Calculated properties

Crystal; Space group; System; Theory; Remark; Result; observed
monoclinic NaMg2AlSeS3; Cm; +2% (010) biaxial strain, out-of-plane dimension fixed; PET-OMat-S (machine-learned potential); -; "ΔE vs. the undeformed cell 5.667 meV atom⁻¹; average in-plane stress (tensile positive) 1.827 GPa"; -
MgFe2Pd9; P4/mmm; -; DFT (PBEsol); -; atomic volume 14 Å³ per atom; -
monoclinic K2TiBr4I2; C2/m; at p = 6 GPa; SCAN; -; atomic volume 28 Å³ per atom; -
tetragonal GeSb2Te4; I-4m2; -; r²SCAN+SOC; doubtful: it includes the strain energy of another functional's geometry; E_f 0.0 eV/atom; GeSb2Te4 (phase not stated): formation enthalpy = -92 kJ/mol